[LAK on r2SCAN geometries] amorphous InGaZnO4, Ga atom (neighbours O at 1.85, 1.85 and 1.88 Å; nearest metal Ga at 2.78 Å; 1.86 Å from the defect) with the most spin in its sphere at an O vacancy holding one H (charge 0; as H on metal; the missing O was bonded to 1 Ga and 2 Zn; nearest metals Zn at 1.8 Å, Ga at 1.9 Å, Zn at 2.0 Å, Zn at 2.7 Å and Zn at 3.3 Å) (remark: not checked against measurements; a learned potential made the glass; it may ionize in a larger cell; the isotropic part lacks core polarization; this form is never the stable one in HSE06): isotropic ⁶⁹Ga hyperfine interaction A_iso = 2579 MHz, ⁶⁹Ga principal hyperfine coupling (smallest in magnitude) = 2498 MHz, principal ⁶⁹Ga hyperfine coupling constant of intermediate magnitude = 2498 MHz, ⁶⁹Ga HFC tensor principal value of greatest magnitude = 2740 MHz
[r2SCAN meta-GGA] amorphous InGaZnO_x (In/Ga/Zn molar ratio 2/3/1), Ga atom (neighbours O at 1.80, 1.85 and 1.93 Å; nearest metal In at 2.99 Å; 1.68 Å from the defect) with the most spin in its sphere at an O vacancy with one H 2.3 Å away (charge 0; as H on metal; the missing O was bonded to 2 In and 1 Ga; the metals nearest to the vacant site are Ga at 1.7 Å, In at 1.8 Å, In at 2.5 Å, Ga at 2.9 Å and Zn at 3.1 Å) (remark: not checked against measurements; a learned potential made the glass; this method's Ga and In couplings were 30 to 70% too small in two measured radicals; the isotropic part lacks core polarization; this form is never the stable one in HSE06): isotropic ⁶⁹Ga hyperfine interaction A_iso = 894 MHz, ⁶⁹Ga principal hyperfine coupling (smallest in magnitude) = 850 MHz, principal ⁶⁹Ga hyperfine coupling constant of intermediate magnitude = 853 MHz, ⁶⁹Ga HFC tensor principal value of greatest magnitude = 980 MHz
[HSE06 on r2SCAN geometries] amorphous Ga-Zn-O with Ga:Zn = 2:1, Ga atom (neighbours O at 1.82, 1.86, 1.90 and 1.94 Å; nearest metal Ga at 3.13 Å; 3.87 Å from the defect) at an O vacancy holding one H (charge 0; as H on metal; the missing O was bonded to 2 Ga and 2 Zn; nearest metals Ga at 1.8 Å, Ga at 2.0 Å, Zn at 2.1 Å, Zn at 2.7 Å and Zn at 2.8 Å) (remark: not checked against measurements; a learned potential made the glass; this method's Ga and In couplings were 30 to 70% too small in two measured radicals; the isotropic part lacks core polarization; this form is never the stable one in HSE06): isotropic ⁶⁹Ga hyperfine interaction A_iso = 194 MHz, ⁶⁹Ga principal hyperfine coupling (smallest in magnitude) = 189 MHz, principal ⁶⁹Ga hyperfine coupling constant of intermediate magnitude = 190 MHz, ⁶⁹Ga HFC tensor principal value of greatest magnitude = 202 MHz
[HSE06 on r2SCAN geometries] amorphous In-Ga-O with In:Ga = 1:5, Ga atom (neighbours O at 1.78, 1.83, 1.87 and 1.88 Å; nearest metal Ga at 2.98 Å; 7.32 Å from the defect) at an O vacancy holding one H (charge 0; as H on metal; the missing O was bonded to 3 Ga; nearest metals Ga at 1.9 Å, Ga at 1.9 Å, Ga at 2.5 Å, Ga at 3.3 Å and Ga at 3.5 Å) (remark: not checked against measurements; a learned potential made the glass; this method's Ga and In couplings were 30 to 70% too small in two measured radicals; the isotropic part lacks core polarization; this form is never the stable one in HSE06): isotropic ⁶⁹Ga hyperfine interaction A_iso = 50.4 MHz, ⁶⁹Ga principal hyperfine coupling (smallest in magnitude) = 47.4 MHz, principal ⁶⁹Ga hyperfine coupling constant of intermediate magnitude = 47.6 MHz, ⁶⁹Ga HFC tensor principal value of greatest magnitude = 56.3 MHz
[LAK on r2SCAN geometries] amorphous InGaZnO_x (In/Ga/Zn molar ratio 1/1/2), Ga atom (neighbours O at 1.77, 1.82 and 1.92 Å; nearest metal In at 2.65 Å; 3.15 Å from the defect) with the most spin in its sphere at an O vacancy holding one H (charge 0; as H on metal; the missing O was bonded to 1 In and 2 Zn; nearest metals Zn at 1.7 Å, Zn at 2.0 Å, In at 2.3 Å, Zn at 3.0 Å and Zn at 3.1 Å) (remark: not checked against measurements; a learned potential made the glass; the isotropic part lacks core polarization; this form is never the stable one in HSE06): isotropic ⁶⁹Ga hyperfine interaction A_iso = 1291 MHz, ⁶⁹Ga principal hyperfine coupling (smallest in magnitude) = 1213 MHz, principal ⁶⁹Ga hyperfine coupling constant of intermediate magnitude = 1218 MHz, ⁶⁹Ga HFC tensor principal value of greatest magnitude = 1441 MHz
[HSE06 on r2SCAN geometries] amorphous In-Ga-O with In:Ga = 1:1, Ga atom (neighbours O at 1.82, 1.83, 1.86 and 1.87 Å; nearest metal Ga at 3.16 Å; 3.92 Å from the defect) at an O vacancy holding one H (charge 0; as H on metal; the missing O was bonded to 3 In and 1 Ga; nearest metals Ga at 1.7 Å, In at 2.2 Å, In at 2.7 Å, In at 2.8 Å and Ga at 3.5 Å) (remark: not checked against measurements; a learned potential made the glass; this method's Ga and In couplings were 30 to 70% too small in two measured radicals; the isotropic part lacks core polarization; this form is never the stable one in HSE06): isotropic ⁶⁹Ga hyperfine interaction A_iso = 95.0 MHz, ⁶⁹Ga principal hyperfine coupling (smallest in magnitude) = 90.0 MHz, principal ⁶⁹Ga hyperfine coupling constant of intermediate magnitude = 91.0 MHz, ⁶⁹Ga HFC tensor principal value of greatest magnitude = 104 MHz